When a neutral B vacancy in Ba2MgB2S6 [C2/m] (33-atom cell, from the pure elements) is calculated with hybrid DFT (HSE06), the E_form is 3.4 eV.
We ran r²SCAN+SOC on a neutral Zn vacancy (site 2 of 5) in RhZn15 [P312] (48-atom cell, Rh-rich) (remark: doubtful: it includes the strain energy of another functional's geometry) and found that its E_form is 0.1 eV.
When a neutral vacancy on the Se sublattice in Y8SbTe4Se3 [R-3m, No. 166] (32-atom host supercell, chemical potentials taken from the elemental phases) is calculated with rev-vdW-DF2 (remark: doubtful: it includes the strain energy of another functional's geometry), the E_form is 4.5 eV.
We ran PET-OMat-S (machine-learned potential) on a neutral vacancy on the Bi sublattice in BiAlLa6 [P4/mmm, No. 123] (32-atom host supercell, chemical potentials taken from the elemental phases) and found that its E_form is 3.2 eV.
We ran DFT (r2SCAN) on a neutral Ir-on-Ga antisite in MnRuIrGa [R3m] (32-atom cell, from the pure elements) and found that its E_form is 2.8 eV.
We ran optB88-vdW on a neutral Cd vacancy in cubic CsCdCl3 [Pm-3m] (40-atom cell, from the pure elements) and found that its E_form is 4.8 eV.
We ran DFT (r2SCAN) on a neutral vacancy on the In sublattice (next to 1 N) in In5NAs4 [I-4, No. 82] (30-atom host supercell, chemical potentials taken from the elemental phases) and found that its E_form is 3.9 eV.
When a neutral In antisite on the Cu site (site 3 of 3) in In2Cu9Zr [R-3m, No. 166] (36-atom host supercell, chemical potentials taken from the elemental phases) is calculated with DFT (r2SCAN), the E_form is 0.5 eV.
We ran DFT (LDA) on a neutral vacancy on the U sublattice in ZrUCsTe5 [Pmma, No. 51] (32-atom host supercell, chemical potentials taken from the elemental phases) (remark: doubtful: it includes the strain energy of another functional's geometry) and found that its E_form is 2.7 eV.
We ran PET-OMat-S (machine-learned potential) on a neutral C interstitial defect in AlZn8Pt6 [R-3, No. 148] (30-atom host supercell, chemical potentials taken from the elemental phases) and found that its E_form is 2.9 eV.
When a neutral Mo antisite on the Zr site (site 2 of 4) in MoZr4HfN6 [Pm, No. 6] (24-atom host supercell, chemical potentials taken from the elemental phases) is calculated with DFT (PBEsol), the E_form is 3.3 eV.
When a neutral vacancy on the In sublattice (12-fold site) in In5Rh2 [C2/m, No. 12] (28-atom supercell, Rh-rich conditions) is calculated with PET-OMat-S (machine-learned potential), the E_form is 0.6 eV.
When a neutral vacancy on the Br sublattice in Cs2N3Br [P4/mbm, No. 127] (24-atom host supercell, chemical potentials taken from the elemental phases) is calculated with DFT (PBEsol), the E_form is 4.2 eV.
When a neutral In antisite on the Ga site (next to 2 P and 2 Sb) in Ga2InP2Sb [Cm, No. 8] (36-atom host supercell, chemical potentials taken from the elemental phases) is calculated with hybrid DFT (HSE06) (remark: doubtful: it includes the strain energy of another functional's geometry), the E_form is 0.5 eV.
When a neutral Ga antisite on the Se site (site 2 of 4) in GaIn3Se2S2 [P3m1, No. 156] (48-atom host supercell, chemical potentials taken from the elemental phases) is calculated with HSE06+D3(BJ) (remark: doubtful: it includes the strain energy of another functional's geometry), the E_form is 3.4 eV.
We ran MACE-MPA-0 (machine-learned potential) on a neutral C interstitial defect in Pt2MnZr [P4/mmm, No. 123] (32-atom host supercell, chemical potentials taken from the elemental phases) and found that its E_form is 1.2 eV.